Computed values

* trigonal SrGeTeO6 (P312), Al incorporated on the Ge sublattice (AlGe), under the most favorable growth conditions for the defect: r2SCAN with HSE06 band edges (remark: further charges may be stable) energy of formation for net charge 0 with the electron chemical potential at the VBM 1.15 eV, energy of formation for net charge -1 with the electron chemical potential at the VBM 3.04 eV